Calculated properties

cubic SrCa10Ag3 in Fm-3m by r2SCAN → nearest neighbours (Ca–Ag) 3.19 Å, nearest neighbours (Sr–Ca) 3.81 Å
monoclinic NaBaFe2F9 in P21/c by r²SCAN+U → quadrupole coupling size (Ba) 31.7 MHz, highest NQR line (Ba) 16.2 MHz